Calculated properties

Within r2SCAN, an O atom (bonded to 2 In and 1 Ga; 2.83 Å from the defect) at an O vacancy (charge +2; the missing O was bonded to 1 In and 2 Ga; nearest metals Ga at 2.4 Å, Zn at 2.7 Å, Ga at 2.7 Å, In at 2.8 Å and Zn at 2.8 Å) in InGaZnO4 quenched into the amorphous state at 3 K ps⁻¹ (remark: such values missed their lab check; a learned potential made the glass) is found to have a ¹⁷O quadrupolar coupling constant C_Q of 5.50 MHz and an EFG asymmetry parameter η of 0.68.
Within HSE06, V_N near the interfaces of Si3N4 on polar-terminated Al0.25Ga0.75N (3.3 Å into the Al0.25Ga0.75N from interface 2, the N face, (000-1), of Al0.25Ga0.75N against Si3N4, at a site bonded to 1 Al + 3 Ga, Fermi level at the VBM of Al0.25Ga0.75N, against N2 molecules) (remark: one site in one model; not converged with the cell's size; not checked against measurements) is found to have a defect formation energy in charge state +3 of -0.94 eV.
The removal of one surface atom as Mo(g) on initially bare Mo(100), after adsorbing 5.1 S per nm² (0.79 nm² cell) was studied in rev-vdW-DF2//r2SCAN+rVV10 (remark: not checked against measurements; an upper bound; r2SCAN+rVV10's magnetism here may be an artefact), where its minimum removal energy over the sites sampled, any ligands coming from the surface equals 7.26 eV.
Within r2SCAN+rVV10, a wurtzite Al0.67Sc0.33N(0001) thin-film capacitor with its top and bottom Al(111) electrodes shorted together (film: 16 cation layers, single domain, alloy ordering: zigzag minority-cation chains, electrodes: FCC Al strained to film, interfaces: abrupt) (remark: not checked against measurements; an electrode reconstructed) is found to have a normalized out-of-plane polarization P/P_bulk in the middle of the film of 101 %.
A Mg-on-Si substitution adjacent to a C-on-Si substitution in β-Si3N4 (charge 0, C1 symmetry, local vibrational mode: the 2nd highest of 4 found about its light atoms) was studied in r2SCAN (remark: further local modes may be missing), where its harmonic vibrational wavenumber equals 1208 cm-1, its vibrational frequency in the harmonic approximation with the defect's C labelled as ¹³C rather than ¹²C equals 1186 cm-1 and its ν̃_harm (¹⁴N → ¹⁵N at an N 1.40 Å from the defect C) equals 1202 cm-1.
The band of the Hf-O stretch of OH bonded to Hf (mixed with the torsion of OH bonded to Hf; 2 modes per cell) at the reacting site before the step O-H* + HfI4 → O-HfI3* + HI on hydroxylated (-111)-oriented monoclinic HfO2 surface with 2.3 × 10¹⁴ terminal and 2.3 × 10¹⁴ bridging OH per cm² (1.3 nm² surface cell) was studied in rev-vdW-DF2 (remark: such values missed their lab check in r2SCAN+rVV10; less sure, as it couples to atoms that were held), where its intensity-weighted ⟨ν̃_harm⟩ equals 507 cm-1.
Within optB88-vdW//rev-vdW-DF2, the reaction Al(N(CH3)2)3Cl* → Al(N(CH3)2)2Cl* + N(CH3)2* on Al-terminated θ-CuAl2(001) (remark: the same calculation in rev-vdW-DF2 missed its lab check) is found to have an activation barrier relative to the adsorbed reactant of 0.55 eV.
Within r2SCAN with HSE06 band edges, a H-on-O substitution in rhombohedral YOF (remark: the carriers may be the host's own; a further charge may be stable; this method missed its lab check) is found to have a most positive stable charge of 1 e and a lowest stable charge state of -1 e.
the gas-phase ion-pair formation e⁻ + RhI2 → RhI⁺ + I⁻ + e⁻ was studied in r2SCAN-D4//ωB97X-D3(BJ) (remark: not checked against measurements; a ground state's spin is unsure), where its thermodynamic energy threshold E_thr at 0 K equals 7.50 eV.
A Ga atom (bonded to 4 O; 2.49 Å from the defect) at interstitial H (charge -1; as H on metal; nearest metals Zn at 1.6 Å, In at 2.1 Å, Zn at 2.5 Å, Ga at 2.5 Å and Zn at 3.2 Å) in amorphous In-Ga-Zn oxide (In:Ga:Zn = 2:1:2) was studied in r2SCAN (remark: not checked against measurements; a learned potential made the glass; usually not the lowest form at this charge; includes a lasting rearrangement of the glass; without the cell's charged background, about 0.2 eV higher per unit of positive charge; with the core hole its sign may differ), where its initial-state Ga 1s core-level binding energy shift relative to the Ga average in the defect-free film equals 0.33 eV and its initial-state Ga 1s core-level binding energy shift relative to the same atom in the defect-free structure equals 0.12 eV.
Within RPBE on rescaled r2SCAN geometries, a pair of substitutional silver (replacing copper) and interstitial oxygen atoms in cubic Cu [Fm-3m, #225] (108-atom host supercell) (remark: not checked against measurements) is found to have an E_b of the most stable configuration found (E_b > 0 for attraction) of 0.105 eV.
cubic La4Rh3 [I-43d, #220] (relaxed using the r2SCAN functional) was studied in HSE06 + Boltzmann transport with a constant mean free path (remark: not checked against measurements), where its Δρ_⊥/ρ_0 (orbital, averaged over three axes, Bλ = 100 T·nm) equals 2.0 %, its Δρ_⊥/ρ_0 (orbital, averaged over three axes, Bλ = 1000 T·nm) equals 58 %, its orbital Δρ_∥/ρ_0 averaged over three axes at Bℓ = 100 T·nm equals 1.0 % and its orbital Δρ_∥/ρ_0 averaged over three axes at Bℓ = 1000 T·nm equals 11 %.